Task: estimate the rigid-ion Morse (force field) result for SrZn₂O₃ (strontium zinc oxide) (No. 71).
Answer: V/N 12.1 Å^3/atom

Task: estimate the PBEsol result for CaIn₅O₈ (calcium indium oxide) (No. 216).
Answer: V/N 14.3 Å^3/atom